Compound & Symmetry & Functional & Result \\
\hline
orthorhombic Ir$_{2}$RhFe$_{3}$ & Cmmm & r2SCAN meta-GGA & plasma frequency ω$_{p}$ 1.95 eV; Fermi-surface rms average of v$_{F}$ 2.77 ×10⁵ m/s; ρλ 42.9 ×10⁻¹⁶ Ω m²; lowest free-carrier plasma energy 1.74 eV; max. plasma freq. 2.29 eV; ρ × λ (best axis) 27.6 ×10⁻¹⁶ Ω m² \\
orthorhombic BiBaS$_{3}$ & P2$_{1}$2$_{1}$2$_{1}$ & r2SCAN+rVV10 shifted to the HSE06 gap & n (E ∥ a, λ = 589 nm) 3.47; n$_{b}$(589 nm) 2.88; n$_{c}$(589 nm) 3.37 \\
trigonal MoNaTeO$_{6}$ & P$\bar{3}$1c & r2SCAN meta-GGA & effective mass of conduction electrons within the a–b plane 2.6 m0 \\
Mg8IrIn2 & Immm & r2SCAN meta-GGA & Re ε$_{r}$ at 633 nm wavelength -5.0; ε″(633 nm) 30 \\